{"compound": "Si dangling bond back-bonded to three O atoms near the interface of SiO2 on the polar (0001) and (000-1) faces of 4H-SiC", "system": "4.6 Å into the amorphous SiO2 from interface 1, the Si face, (0001), of 4H-SiC against SiO2, total charge 0, reaction: Si• + H2O → Si-OH + H", "method": "LC-ωPBE + transition-state theory with a kT/h prefactor", "remark": "one path at one site in one model; a higher saddle may be missing; not checked against measurements", "common logarithm of the forward rate coefficient in s⁻¹, with zero-point correction, at 125 °C": -0.8, "common logarithm of the forward rate coefficient in s⁻¹, with zero-point correction, at 400 °C": 5.0, "log10 of the reverse-reaction rate per second with zero-point vibrational energy correction, 125 °C": -11.3, "log10 of the reverse-reaction rate per second with zero-point vibrational energy correction, 400 °C": -1.2}
{"compound": "regular O atom near the a-Al2O3/a-InGa3Zn2O8 interface", "system": "1.2 Å into the amorphous Al2O3 from interface 1, total charge +1, reaction: O-H → H on another O, sought towards the channel's middle", "method": "r²SCAN + transition-state theory with a kT/h prefactor", "remark": "one path at one site in one model; the reactants have a lower arrangement; not checked against measurements", "common logarithm of the forward rate coefficient in s⁻¹, with zero-point correction, at 125 °C": 8.9, "common logarithm of the forward rate coefficient in s⁻¹, with zero-point correction, at 400 °C": 10.8}
{"compound": "Si dangling bond (Si₂Ge back-bonds) near the interface of HfO2/SiO2 with Si0.5Ge0.5(001) strained to the Si lattice", "system": "0.5 Å into the Si0.5Ge0.5 from interface 1, the upper (001) face of Si0.5Ge0.5 against SiO2, total charge 0, reaction: Si• + H2 → Si-H + H", "method": "LC-ωPBE + transition-state theory with a kT/h prefactor", "remark": "one path at one site in one model; the bonds that change differ from those named; the released atom ends up bonded, not free; the same calculation in HSE06 missed its lab check", "common logarithm of the forward rate coefficient in s⁻¹, with zero-point correction, at 125 °C": -4.2, "common logarithm of the forward rate coefficient in s⁻¹, with zero-point correction, at 400 °C": 3.0, "log10 of the reverse-reaction rate per second with zero-point vibrational energy correction, 125 °C": -1.7, "log10 of the reverse-reaction rate per second with zero-point vibrational energy correction, 400 °C": 4.5}
{"compound": "a regular O atom near the interface of amorphous SiO2 on amorphous InGaZnO4 (model 2)", "system": "5.7 Å into the amorphous SiO2 from interface 1, total charge +1, reaction: O-H → H on another O, sought towards the channel's middle", "method": "r²SCAN + transition-state theory with a kT/h prefactor", "remark": "one path at one site in one model; may include a change elsewhere in the stack; not checked against measurements", "common logarithm of the forward rate coefficient in s⁻¹, with zero-point correction, at 125 °C": 1.4, "common logarithm of the forward rate coefficient in s⁻¹, with zero-point correction, at 400 °C": 6.3, "log10 of the reverse-reaction rate per second with zero-point vibrational energy correction, 125 °C": -0.4, "log10 of the reverse-reaction rate per second with zero-point vibrational energy correction, 400 °C": 5.3}
{"compound": "trivalent silicon center bonded to two Si and one Ge near the boundary between nitrided SiO2 and Si0.75Ge0.25(110) biaxially strained to match silicon", "system": "0.9 Å into the Si0.75Ge0.25 from interface 2, total charge 0, reaction: Si• + H2 → Si-H + H", "method": "r²SCAN+rVV10 + transition-state theory with a kT/h prefactor", "remark": "one path at one site in one model; the released atom ends up bonded, not free; the same calculation in HSE06 missed its lab check", "common logarithm of the forward rate coefficient in s⁻¹, with zero-point correction, at 125 °C": 2.0, "common logarithm of the forward rate coefficient in s⁻¹, with zero-point correction, at 400 °C": 6.7, "log10 of the reverse-reaction rate per second with zero-point vibrational energy correction, 125 °C": 7.7, "log10 of the reverse-reaction rate per second with zero-point vibrational energy correction, 400 °C": 10.1}
{"compound": "near-interface N dangling bond back-bonded to two Si for Si3N4 on Si(001)", "system": "0.1 Å into the Si from interface 2, total charge 0, reaction: N-H → bare N + H in a nearby bond", "method": "HISS + transition-state theory with a kT/h prefactor", "remark": "one path at one site in one model; not checked against measurements", "common logarithm of the forward rate coefficient in s⁻¹, with zero-point correction, at 125 °C": -22.1, "common logarithm of the forward rate coefficient in s⁻¹, with zero-point correction, at 400 °C": -7.6, "log10 of the reverse-reaction rate per second with zero-point vibrational energy correction, 125 °C": -0.5, "log10 of the reverse-reaction rate per second with zero-point vibrational energy correction, 400 °C": 5.2}
{"compound": "an O vacancy near the interface of amorphous HfO2 on amorphous In3GaZn2O8", "system": "1.2 Å into the amorphous In3GaZn2O8 from interface 1, total charge +2, reaction: H in the O vacancy + H on a nearby anion → the vacancy + H2", "method": "HISS + transition-state theory with a kT/h prefactor", "remark": "one path at one site in one model; the H2 is bound to the site; not checked against measurements", "common logarithm of the forward rate coefficient in s⁻¹, with zero-point correction, at 125 °C": -20.8, "common logarithm of the forward rate coefficient in s⁻¹, with zero-point correction, at 400 °C": -6.8}
{"compound": "an N dangling bond (backed by two Ga and one Al) near the interface of Si3N4 on the polar faces of Al0.25Ga0.75N", "system": "1.0 Å into the Al0.25Ga0.75N from interface 2, the N face, (000-1), of Al0.25Ga0.75N against Si3N4, total charge 0, reaction: N-H + H′2 → N-H′ + HH′", "method": "RPBE + transition-state theory with a kT/h prefactor", "remark": "one path at one site in one model; an end point may not be fully relaxed; more than one step, with one saddle converged; not checked against measurements", "common logarithm of the forward rate coefficient in s⁻¹, with zero-point correction, at 125 °C": -7.2, "common logarithm of the forward rate coefficient in s⁻¹, with zero-point correction, at 400 °C": 1.2}
{"compound": "near-interface V_O, a-Al2O3 on bixbyite In2O3(001)", "system": "1.2 Å into the amorphous Al2O3 from interface 1, total charge +1, reaction: H in the O vacancy → the vacancy + H on a nearby anion", "method": "r²SCAN + transition-state theory with a kT/h prefactor", "remark": "one path at one site in one model; may include a change elsewhere in the stack; not checked against measurements", "common logarithm of the forward rate coefficient in s⁻¹, with zero-point correction, at 125 °C": -6.4, "common logarithm of the forward rate coefficient in s⁻¹, with zero-point correction, at 400 °C": 1.7, "log10 of the reverse-reaction rate per second with zero-point vibrational energy correction, 125 °C": 9.0, "log10 of the reverse-reaction rate per second with zero-point vibrational energy correction, 400 °C": 10.8}
{"compound": "missing O atom near the interface of a SiO2 film on Si(001)", "system": "0.0 Å into the Si from interface 1, total charge 0, reaction: Si-Si + H2O → Si-OH + H-Si", "method": "r²SCAN + transition-state theory with a kT/h prefactor", "remark": "one path at one site in one model; may include a change elsewhere in the stack; an end point may not be fully relaxed; not checked against measurements", "common logarithm of the forward rate coefficient in s⁻¹, with zero-point correction, at 125 °C": -12.7, "common logarithm of the forward rate coefficient in s⁻¹, with zero-point correction, at 400 °C": -2.0, "log10 of the reverse-reaction rate per second with zero-point vibrational energy correction, 125 °C": -16.0, "log10 of the reverse-reaction rate per second with zero-point vibrational energy correction, 400 °C": -4.0}
{"compound": "Si0.5Ge0.5(001)/SiO2 interface with Si0.5Ge0.5 pseudomorphically strained to Si", "system": "Si dangling bond (backed by two Si and one Ge, a model of the Pb1 centre) near the interface, 1.0 Å into the Si0.5Ge0.5 from interface 1, total charge +1, reaction: Si-H + H in a bond of the channel → bare Si + H2", "method": "r²SCAN + transition-state theory with a kT/h prefactor", "remark": "one path at one site in one model; the reactants have a lower arrangement; the same calculation in HSE06 missed its lab check", "common logarithm of the forward rate coefficient in s⁻¹, with zero-point correction, at 125 °C": 5.2, "common logarithm of the forward rate coefficient in s⁻¹, with zero-point correction, at 400 °C": 8.6}
{"compound": "a Ge dangling bond (backed by three Ge) near the interface of GeO2 on Ge(001)", "system": "1.5 Å into the Ge from interface 2, total charge 0, reaction: Ge• + H2 → Ge-H + H", "method": "LC-ωPBE + transition-state theory with a kT/h prefactor", "remark": "one path at one site in one model; the released atom ends up bonded, not free; the reactants have a lower arrangement; not checked against measurements", "common logarithm of the forward rate coefficient in s⁻¹, with zero-point correction, at 125 °C": 0.3, "common logarithm of the forward rate coefficient in s⁻¹, with zero-point correction, at 400 °C": 5.7}
{"compound": "regular Hf–O bond near the interface between amorphous InGa3Zn2O8 and amorphous HfO2 on top of it", "system": "3.0 Å into the amorphous HfO2 from interface 1, total charge 0, reaction: among the atoms of Hf-O + HF, a step that breaks O-Hf, O-H, O-Hf, O-Hf, Hf-O, Hf-O and Hf-F and forms Zn-O, O-Hf, O-Hf, O-Hf, O-Hf, O-Hf, O-H, Hf-F, Hf-O, Hf-F and Hf-O", "method": "r²SCAN + transition-state theory with a kT/h prefactor", "remark": "one path at one site in one model; a more direct path may be much lower; may include a change elsewhere in the stack; more than one step, with one saddle converged; not checked against measurements", "common logarithm of the forward rate coefficient in s⁻¹, with zero-point correction, at 125 °C": -0.2, "common logarithm of the forward rate coefficient in s⁻¹, with zero-point correction, at 400 °C": 5.4, "log10 of the reverse-reaction rate per second with zero-point vibrational energy correction, 125 °C": 0.4, "log10 of the reverse-reaction rate per second with zero-point vibrational energy correction, 400 °C": 5.7}
{"compound": "V_O near the a-HfO2/a-Al2O3 interface", "system": "0.1 Å into the amorphous Al2O3 from interface 1, total charge 0, reaction: the O vacancy + H2 → 2 H on its cations", "method": "HISS + transition-state theory with a kT/h prefactor", "remark": "one path at one site in one model; more than one step, with one saddle converged; a lower spin state wasn't relaxed; not checked against measurements", "common logarithm of the forward rate coefficient in s⁻¹, with zero-point correction, at 125 °C": -0.5, "common logarithm of the forward rate coefficient in s⁻¹, with zero-point correction, at 400 °C": 5.2, "log10 of the reverse-reaction rate per second with zero-point vibrational energy correction, 125 °C": -17.7, "log10 of the reverse-reaction rate per second with zero-point vibrational energy correction, 400 °C": -5.0}
{"compound": "dangling bond on an As atom back-bonded to one As, one Ga and one In, near the interface between Al2O3 and In0.5Ga0.5As(001) terminated by As", "system": "1.3 Å into the In0.5Ga0.5As from interface 1, the upper As-terminated (001) face of In0.5Ga0.5As against Al2O3, total charge 0, reaction: As-H + H′2 → As-H′ + HH′", "method": "HISS + transition-state theory with a kT/h prefactor", "remark": "one path at one site in one model; not checked against measurements", "common logarithm of the forward rate coefficient in s⁻¹, with zero-point correction, at 125 °C": -17.8, "common logarithm of the forward rate coefficient in s⁻¹, with zero-point correction, at 400 °C": -5.0, "log10 of the reverse-reaction rate per second with zero-point vibrational energy correction, 125 °C": -11.3, "log10 of the reverse-reaction rate per second with zero-point vibrational energy correction, 400 °C": -1.2}
{"compound": "O vacancy near the interfaces of Hf0.5Zr0.5O2 over SiO2 on Si(001)", "system": "0.1 Å into the amorphous SiO2 from interface 2, the first interface of SiO2 with Hf0.5Zr0.5O2, total charge +2, reaction: H in the O vacancy + H on a nearby anion → the vacancy + H2", "method": "r²SCAN + transition-state theory with a kT/h prefactor", "remark": "one path at one site in one model; not checked against measurements", "common logarithm of the forward rate coefficient in s⁻¹, with zero-point correction, at 125 °C": 9.5, "common logarithm of the forward rate coefficient in s⁻¹, with zero-point correction, at 400 °C": 11.1, "log10 of the reverse-reaction rate per second with zero-point vibrational energy correction, 125 °C": -3.1, "log10 of the reverse-reaction rate per second with zero-point vibrational energy correction, 400 °C": 3.7}